DFT results

CsK2ScP2O8 (P-3m1, trigonal), +2.4% [11-20] uniaxial strain, lateral dimensions fixed
functional: PBEsol
static relative permittivity: 11.6

LaCO3F (P-62m)
functional: r2SCAN
static relative permittivity: 13.0